Computed values

RbLi2CrO4 (I-42m, #121), ferromagnetic (110) sheets with alternating magnetization by DFT-PBEsol => largest spin moment on one atom 0.733 μB, energy relative to the ferromagnetic start 0.97 meV per Cr atom